{"compound": "Co2Ti3W", "space_group": "P4/mmm, no. 123", "method": "SevenNet-0 (machine-learned potential)", "average volume per atom [Å3/atom]": 14.2}
{"compound": "InY2Zn2", "space_group": "P4/mbm, no. 127", "system": "neutral indium-on-yttrium antisite, 30-atom host supercell", "method": "GGA-PBEsol", "density of states N(E) averaged over approximately E_F ± 0.4 eV [states/eV per atom]": 0.694}
{"compound": "α-OsP4", "space_group": "P21/c", "method": "HSE06", "lattice constant a [Å]": 4.680, "b [Å]": 4.668, "c lattice constant [Å]": 7.104, "crystal density [g/cm³]": 6.814, "nearest-neighbor distance averaged over all atoms [Å]": 2.207, "β angle of the conventional unit cell [°]": 99.45, "experiment": "density 6.78 g/cm³ (r (CdP4 type), 298 K, X-ray density)"}
{"compound": "InGa4P3NSb", "space_group": "Cm", "method": "WC", "remark": "doubtful: it includes the strain energy of another functional's geometry", "energy of mixing ΔE_mix (reference states: InGa4P4Sb and InGa4N4Sb, both in space group Imm2) [meV atom⁻¹]": 74.59}
{"compound": "La2BiS", "space_group": "R-3m", "system": "(10-10) surface, 7.6 Å film", "method": "SOGGA", "density of states N(E) averaged over approximately E_F ± 0.2 eV [states/eV per atom]": 0.791}
{"compound": "Ru5Ta", "space_group": "C2/c, no. 15", "system": "neutral tantalum vacancy, 36-atom host supercell", "method": "r²SCAN", "density of states N(E) averaged over approximately E_F ± 0.4 eV [states/eV per atom]": 0.996}
{"compound": "WPd2Au2", "space_group": "Cm", "method": "MACE-MPA-0 (machine-learned potential)", "G_H [GPa]": 66.68, "Hill-averaged Young's modulus [GPa]": 180.0, "frequency of the highest optical mode at Γ in the computed cell [cm-1]": 176.3, "energy of mixing ΔE_mix (reference states: WPd4 and WAu4, both in space group I4/m) [meV atom⁻¹]": -30.96, "ν_H": 0.350, "longitudinal sound speed in the polycrystalline material [km s⁻¹]": 4.211}
{"compound": "Al2CTi6", "system": "slab model of the (111) surface, thickness ≈ 14 Å, indices referred to the ordered cell, In substituted for the outermost Al", "method": "r²SCAN", "magnetic moment per atom [Bohr magnetons per atom]": 0.45}
{"compound": "GeSi3(110) surface", "space_group": "I-42d, no. 122", "system": "3.9 Å thick hydrogen-passivated film", "method": "r²SCAN", "calculated band-gap energy [eV]": 2.39}
{"compound": "AgAuLa4Si4", "space_group": "Cm, no. 8", "method": "r²SCAN", "density of states N(E) averaged over approximately E_F ± 0.4 eV [states/eV per atom]": 0.630, "energy of mixing ΔE_mix (reference states: La2AgSi2 and La2AuSi2, both in space group C2/m) [meV atom⁻¹]": 1.935}
{"compound": "Al4Mn", "system": "slab model of the (110) surface, roughly 9 Å in thickness, a {210} face of the cubic parent, outermost aluminum substituted with indium", "method": "PBEsol+DMFT", "long-time d-shell moment in the paramagnet (maximum over sites) [μB]": 1.925, "maximum instantaneous local moment of a d shell [μB]": 2.579}
{"compound": "FePd2RuSc4", "space_group": "P4/mmm, no. 123", "method": "LDA", "remark": "doubtful: it includes the strain energy of another functional's geometry", "energy of mixing ΔE_mix (reference states: Sc2RuPd and Sc2FePd, both in space group P4/mmm) [meV atom⁻¹]": 5.936}
{"compound": "Ti6MoWSi8", "space_group": "Cmmm", "method": "MACE-MPA-0 (machine-learned potential)", "ΔH_f [eV/atom]": -0.41}
{"compound": "RuB (ruthenium monoboride)", "system": "slab model of the (10-10) surface, ~12 Å thick, outermost B replaced by Ga", "method": "MS0", "calculated band-gap energy [eV]": 0.00}
{"compound": "CaGe2PtZn", "space_group": "I-4m2, no. 119", "system": "cadmium substitutional on calcium, on 1 of 5 sublattice sites", "method": "HSE06", "remark": "doubtful: it includes the strain energy of another functional's geometry", "energy of substitution [eV]": 2.81}
{"compound": "Sc2FeIn", "space_group": "P4/mmm", "method": "LDA", "density of states N(E) averaged over approximately E_F ± 0.2 eV [states/eV per atom]": 0.435, "⟨v_F⟩ [10⁵ m/s]": 4.197}